Calculated properties

We ran ωB97M-V//r2SCAN+rVV10 with a CCSD(T) cluster correction on the etch step (*Si)2(*SiH)Si(OH) + HF(g) → (*Si)2(*SiH)SiF + H2O(g) (HF replacing OH) on one-OH-one-H-per-dimer Si(100)-(2×1) with all OH on the same side of the row (1.18 nm² cell) (remark: r2SCAN+rVV10 missed its lab check on barriers) and found that its activation energy from the adsorbed state is 1.02 eV, its apparent activation barrier relative to the separated reactants is 0.38 eV and its energy barrier of the back reaction from the adsorbed products is 1.09 eV.